First-principles data

dried amorphous SiO2, with strained, exposed Si and 1.4 free OH per nm², C atom (in CHO2; bonded to H and 2 O) of reacted HCOOH (split into CHO2 (on Si) and H (on O)), coverage 0.69 per nm² by r2SCAN ΔSCF on r2SCAN+rVV10 geometries (remark: not checked against measurements; one small patch, and a learned potential made the glass; the surface is metastable, as it has a lower form; other products may be lower; less sure, as electrons probably drifted into a level that the hole pulls down) -> C 1s core-level binding energy shift ΔEB referenced to C coordinated by H and 2 O in the free HCOOH molecule -0.20 eV, final-state (screening) part of the C 1s shift (relative to C bonded to H and 2 O in gaseous HCOOH) -1.22 eV
clean Ru(0001), C atom (bonded to H, N and C, and to Ru of the surface; one of 2 alike) of intact adsorbed imidazole, 0.99 nm⁻² coverage by RPBE ΔSCF on r2SCAN+rVV10 geometries (remark: not checked against measurements) -> core-level C 1s binding-energy shift (relative to C bonded to H, C and N in gaseous imidazole, 1.37 and 1.37 Å from its heavy neighbours, after adding the adsorbate-free surface's work function) -0.97 eV